First-principles data

compound, space group, method, result
Ba2BiInO6, Fm-3m, rev-vdW-DF2, density 7.50 g/cm³; energy above competing phases 6 meV/atom
LaAgO2, P21/c, r2SCAN, density 6.74 g/cm³; energy above competing phases 38 meV/atom; cohesive energy 5.47 eV/atom
Au2HgTl2Bi, R3m, r2SCAN, density 12.39 g/cm³; cohesive energy 2.31 eV/atom; states at Fermi level 0.335 per eV per atom
Er5Ga3, P63/mcm, r2SCAN, density 8.63 g/cm³; energy above competing phases 31 meV/atom; states at Fermi level 0.92 per eV per atom
Th2MoC2, I4/mmm, r2SCAN, density 10.18 g/cm³; energy above competing phases 134 meV/atom; cohesive energy 6.77 eV/atom; states at Fermi level 0.45 per eV per atom
OsCu2Be3, P4/mmm, r2SCAN, density 9.44 g/cm³; cohesive energy 4.64 eV/atom; states at Fermi level 0.32 per eV per atom
ScWC2, P63/m, PBEsol, density 9.60 g/cm³; states at Fermi level 0.42 per eV per atom
LiIrPtAl, F-43m, PBEsol, density 13.70 g/cm³; states at Fermi level 0.24 per eV per atom
Li2YBiS4, R-3m, PBE, density 4.33 g/cm³; energy above competing phases 1 meV/atom; cohesive energy 4.09 eV/atom
GeSi, P63mc, r2SCAN, density 3.93 g/cm³; energy above competing phases 19 meV/atom; cohesive energy 4.25 eV/atom
GeC4, I41/a, r2SCAN, density 5.11 g/cm³; energy above competing phases 687 meV/atom; cohesive energy 6.18 eV/atom
L12 TaRh3, Pm-3m, r2SCAN, density 14.10 g/cm³; cohesive energy 6.72 eV/atom; states at Fermi level 0.467 per eV per atom
CsSn2I5, I4/mcm, r2SCAN+rVV10, density 5.15 g/cm³; energy above competing phases 6 meV/atom; cohesive energy 2.73 eV/atom
SrBeF4, Pna21, r2SCAN, density 3.93 g/cm³; energy above competing phases 8 meV/atom
CeOsSi, I41md, PBE, density 9.65 g/cm³; energy above competing phases 112 meV/atom; cohesive energy 6.29 eV/atom; states at Fermi level 1.23 per eV per atom
TaReO6, P1, r2SCAN, density 7.09 g/cm³; cohesive energy 6.33 eV/atom
Sr2AsCl, R-3m, r2SCAN+rVV10, density 3.87 g/cm³; energy above competing phases 15 meV/atom; cohesive energy 4.06 eV/atom
cubic perovskite RbMgF3, Pm-3m, r2SCAN+rVV10, density 4.20 g/cm³; energy above competing phases -21 meV/atom; cohesive energy 4.66 eV/atom
YGeB, I41md, r2SCAN, density 6.04 g/cm³; energy above competing phases 249 meV/atom; cohesive energy 5.26 eV/atom; states at Fermi level 0.14 per eV per atom
HfCu2P2, P-3m1, r2SCAN, density 8.03 g/cm³; energy above competing phases -64 meV/atom; cohesive energy 4.90 eV/atom; states at Fermi level 0.10 per eV per atom
CaMgTl2, Fm-3m, PBEsol, density 7.75 g/cm³; states at Fermi level 0.25 per eV per atom
K2CuBi, Cmcm, r2SCAN+rVV10, density 4.39 g/cm³; energy above competing phases 85 meV/atom; cohesive energy 2.42 eV/atom
BaIr2AsP, P31, r2SCAN, density 10.11 g/cm³; energy above competing phases 28 meV/atom; cohesive energy 5.36 eV/atom
Li3Au3Sn2, P-4m2, PBEsol, density 10.18 g/cm³; states at Fermi level 0.25 per eV per atom